Calculated properties

At the PET-OMat-S (machine-learned potential) level, TaWMo2P4 (space group Fmm2) shows a volume per atom of 14.9 Å^3/atom.
According to vdW-DF-cx, As1 Au3 Te4 (space group I$\bar{4}$2m, #121) has a density of states N(E) averaged over approximately E$_{F}$ ± 0.2 eV of 0.449 states/eV per atom.
At the r2SCAN meta-GGA level, CaMg7Se8 (space group F-43m) shows a calculated E$_{g}$ of 3.22 eV.
At the r2SCAN+D3(BJ) level, Mo1 W2 (space group Cmmm, #65) shows a density of states N(E) averaged over approximately E$_{F}$ ± 0.2 eV of 0.447 states/eV per atom.
According to HSE06 hybrid DFT, La1 Lu1 O6 Si1 Zn1 (space group R3, #146) has a calculated smallest valence-to-conduction band gap at the same k-point of 6.483 eV.
According to r2SCAN meta-GGA, Be4 O1 Se3 (space group P$\bar{4}$3m, #215) (remark: without LO-TO splitting) has a top zone-centre optical mode of 657 cm-1.
At the DFT (PBEsol) level, Al1 As1 N2 Ti4 (space group P$\bar{6}$m2, #187) (remark: without LO-TO splitting) shows a top zone-centre optical mode of 587 cm-1.
According to SOGGA, Cs1 F1 H1 (space group C2/m, #12) (under 4.5 GPa) has a lowest q = 0 optical phonon frequency ν$_{opt}$ (minus sign if imaginary) of 34.05 cm-1, an ε$_{∞}$ (isotropic average) of 2.655 and an orientationally averaged refractive index in the long-wavelength limit of 1.629.
At the DFT-LDA level, H2 O6 P2 Zr1 (space group P$\bar{3}$m1, #164) shows a formation enthalpy of -2.39 eV per atom.
According to HISS, La4 O1 (space group Pm$\bar{3}$m, #221) (-0.8% equibiaxial strain in (110)) has a density of states N(E) averaged over approximately E$_{F}$ ± 0.2 eV of 0.992 states/eV per atom, an E$_{strain}$ of 0.893 meV/atom and a direction-averaged in-plane stress σ$_{ip}$ (positive for tension) of -0.680 GPa.
According to HSE06 hybrid DFT, Co2 Fe8 Ga1 Sn1 (space group I4/mmm, #139) (remark: doubtful: it relaxed to a cell whose proportions differ from the given one's by over 8%) has a magnetization M of 2.31 μB/atom.
According to HSE06 hybrid DFT, Bi2 In4 P1 Sb1 (space group I$\bar{4}$, #82) has a formation enthalpy of -0.15 eV per atom.
At the r2SCAN+D3(BJ) level, Ag2N2C2SO (space group Pm) (remark: doubtful) shows an orientationally averaged effective hole mass (harmonic average) of 0.811 m0.
At the WC level, Au1 Mo1 Zr2 (space group P4/mmm, #123) (+2.25% [100]/[001] shear strain) shows a density of states N(E) averaged over approximately E$_{F}$ ± 0.2 eV of 0.778 states/eV per atom, an average Fermi velocity of 3.918 10⁵ m/s, an E$_{strain}$ of 1.006 meV/atom and a τ of 0.839 GPa.
At the r2SCAN+D3(BJ)-ATM level, ZnAlSbSe (space group R3m) shows a volume per atom of 25.9 Å^3/atom.
At the HSEsol level, zincblende ZnTe (+2.25% [001]/[110] shear strain) shows a calculated E$_{g}$ of 2.02 eV. Experiment gives unstrained ZnTe (sphalerite, F-43m) a band gap of 2.25 eV (at Γ).